Calculated properties

| Crystal | Case | Method | Remark | Result |
|---|---|---|---|---|
| InGaZnO₄ with an amorphous structure | O atom (bonded to 1 In and 2 Ga; 3.05 Å from the defect) at an O vacancy (charge +2; the missing O was bonded to 1 In, 1 Ga and 2 Zn; nearest metals Ga at 2.0 Å, Zn at 2.1 Å, Zn at 2.2 Å, In at 2.4 Å and Ga at 3.5 Å) | HSE06 on r2SCAN geometries | such values missed their lab check; a learned potential made the glass | electric quadrupole coupling constant C_Q of the O-17 nucleus 4.99 MHz |
| amorphous mixed oxide of indium, gallium and zinc in the atomic proportions 2:2:1 | O atom (bonded to 1 In, 1 Ga and 1 Zn at 1.81 to 2.04 Å), no defects, quench #5 | r2SCAN with semicore states | such values missed their lab check; a learned potential made the glass | electric quadrupole coupling constant C_Q of the O-17 nucleus 6.31 MHz |
| amorphous mixed oxide of indium, gallium and zinc in the atomic proportions 4:1:1 | O atom (bonded to 4 In; 2.06 Å from the defect) at interstitial H (charge -1; as a hydroxyl; nearest metals Ga at 2.4 Å, In at 2.6 Å, In at 2.7 Å, In at 2.8 Å and In at 3.2 Å) | LAK on r2SCAN geometries | such values missed their lab check; a learned potential made the glass; metals trap two of the electrons, and in HSE06 such forms are almost never as stable as charge +1; includes a lasting rearrangement of the glass | electric quadrupole coupling constant C_Q of the O-17 nucleus -2.00 MHz |
| amorphous In-Ga-Zn oxide (In:Ga:Zn = 1:3:2) | O atom (neighbours Ga at 1.87 Å (which has 4 O), Ga at 1.92 Å (3 O), In at 2.09 Å (5 O); 2.3 Å from the defect) at an O vacancy (charge 0; the missing O was bonded to 1 In, 1 Ga and 1 Zn; nearest metals Ga at 1.4 Å, Zn at 1.6 Å, In at 2.4 Å, Ga at 3.1 Å and In at 3.4 Å) | HSE06 on r2SCAN geometries | such values missed their lab check; a learned potential made the glass | electric quadrupole coupling constant C_Q of the O-17 nucleus 6.31 MHz; quadrupolar asymmetry parameter ηQ 0.20 |
| amorphous In-Zn-O with In:Zn = 1:5 | O atom (bonded to 2 In and 1 Zn; to 1 In and 3 Zn without the defect; 2.18 Å from the defect) at an O vacancy (charge +2; the missing O was bonded to 3 In; nearest metals In at 2.1 Å, In at 2.3 Å, In at 2.9 Å, Zn at 2.9 Å and Zn at 3.1 Å) | HSE06 on r2SCAN geometries | such values missed their lab check; a learned potential made the glass; includes a lasting rearrangement of the glass | electric quadrupole coupling constant C_Q of the O-17 nucleus 5.48 MHz |
| amorphous In-Ga-Zn oxide (In:Ga:Zn = 4:2:3) | O atom (bonded to 1 Ga and 3 Zn; 3.37 Å from the defect) at interstitial H (charge +1; as a hydroxyl; nearest metals Ga at 2.4 Å, Zn at 2.5 Å, In at 2.5 Å, Zn at 2.7 Å and In at 2.7 Å) | r²SCAN | such values missed their lab check; a learned potential made the glass | electric quadrupole coupling constant C_Q of the O-17 nucleus -1.51 MHz; quadrupolar asymmetry parameter ηQ 0.44 |
| amorphous mixed oxide of indium, gallium and zinc in the atomic proportions 1:3:6 | O atom (bonded to 1 In, 1 Ga and 1 Zn; 3.09 Å from the defect) at an O vacancy (charge 0; the missing O was bonded to 1 In, 1 Ga and 2 Zn; nearest metals Ga at 1.7 Å, Zn at 1.7 Å, Zn at 1.9 Å, In at 2.8 Å and Ga at 3.5 Å) | LAK on r2SCAN geometries | such values missed their lab check; a learned potential made the glass; the sign means little, as η is near 1 | electric quadrupole coupling constant C_Q of the O-17 nucleus 3.93 MHz |